Calculated properties

We ran DFT-PBEsol on LiBaP (space group P6̄2m, no. 189) ((0001) plane strained biaxially by +2.4%) and found that its minimum optical phonon frequency ω_min at the Γ point (imaginary modes negative) is 61.87 cm^-1.
When Si₅Ge₇ (space group C2, no. 5) is calculated with GFN1-xTB (tight binding), the minimum optical phonon frequency ω_min at the Γ point (imaginary modes negative) is 59.66 cm^-1.
We ran PBE+D3(BJ) on indium monosulfide (space group P6̄m2, no. 187) and found that its minimum optical phonon frequency ω_min at the Γ point (imaginary modes negative) is 21.82 cm^-1.
We ran DFT-PBE on MoRuSi (space group F-43m) and found that its minimum optical phonon frequency ω_min at the Γ point (imaginary modes negative) is 220.0 cm^-1.